DFT results

Task: estimate the r2SCAN meta-GGA result for AuAlS2(110) [P2/c, no. 13] (film thickness 12.6 Å).
Answer: calculated E_gap 1.3 eV

Q: What does HSE06 hybrid DFT give for Sb_Si in MgPtSi [Pnma, no. 62] (1 out of 16)?
A: The substitution energy is 0.7 eV.

Task: estimate the DFT (PBEsol) result for a neutral Nb-on-Ta antisite in Ti2TaNbC4 [Pmmm] (32-atom cell, from the pure elements).
Answer: defect formation enthalpy ΔH_f 0.2 eV

Q: What does DFT (PBEsol) give for BaEuCu2Ga4 [Amm2, no. 38]?
A: The magnetic moment is 0.9 μB/atom.